DFT results

Co3Pd2, thin (001)-oriented layer, slab thickness ca. 8 Å, Miller indices {210} in the underlying cubic lattice, Ag substitution at the outermost Pd positions by DFT (PBEsol) => density of states within about 0.2 eV of the Fermi energy 1.118 states/eV per atom, spin polarization near EF -70.87 %, largest local spin magnetic moment μ_spin 1.847 Bohr magnetons